First-principles data

Within GAM, La6As2PSb3 (space group C2/m, No. 12) is found to have an electronic density of states near the Fermi level (within about 0.4 eV) of 0.309 states/eV per atom and an energy of mixing ΔE_mix (reference states: La2AsSb and La2PSb, both in space group R-3m) of 1.730 meV atom⁻¹.
As measured, MnAu4 (I4/m) has an ordered moment of 4.15 μB (for Mn, ordered alloy). Within WC, MnAu4 (space group C2/m, No. 12) (remark: not the ground state) is found to have an electronic density of states near the Fermi level (within about 0.4 eV) of 0.390 states/eV per atom and a maximum local spin moment of 4.025 Bohr magnetons.
Within DFT-HSE06, LaSn2Sb (space group P4/mmm, No. 123) is found to have an electronic density of states near the Fermi level (within about 0.4 eV) of 0.477 states/eV per atom.
Within r2SCAN+rVV10, ZrFePt2 (space group C2/m, No. 12) is found to have an electronic density of states near the Fermi level (within about 0.4 eV) of 0.471 states/eV per atom, a near-EF spin polarization of -54.50 % and a maximum local spin moment of 2.707 Bohr magnetons.
Within DFT-PBEsol, PtNiSi (space group P4/nmm, No. 129) is found to have an electronic density of states near the Fermi level (within about 0.4 eV) of 0.169 states/eV per atom.
Within HSE06+D3(BJ), 4Hb-tantalum disulfide (space group P6_3/mmc, No. 194) (-2.25% biaxial strain in the (11-20) plane) is found to have an electronic density of states near the Fermi level (within about 0.4 eV) of 0.393 states/eV per atom, a strain energy of 9.160 meV atom⁻¹ and a ⟨σ∥⟩ (tension positive) of -3.793 GPa.
Within rev-vdW-DF2, NaCl-type aluminum antimonide is found to have an electronic density of states near the Fermi level (within about 0.4 eV) of 0.512 states/eV per atom and a highest phonon frequency at q = 0 for the cell used in the calculation of 202.3 cm^-1.
Within DFT-PBEsol, VCuPd2 (space group F222, No. 22) is found to have an electronic density of states near the Fermi level (within about 0.4 eV) of 0.876 states/eV per atom, a near-EF spin polarization of 43.96 %, a highest phonon frequency at q = 0 for the cell used in the calculation of 253.1 cm^-1 and a maximum local spin moment of 0.970 Bohr magnetons.